DFT results

Within DFT-PBEsol, Co substituting for Sc at the Σ11 (113)[1-10] symmetric tilt grain boundary in L12 Al3Sc (0.9 solute atoms per nm²) (remark: not checked against measurements) is found to have a minimum E<sub>seg</sub> with respect to an equivalent bulk Al<sub>3</sub>Sc site (negative if bound) of -0.96 eV.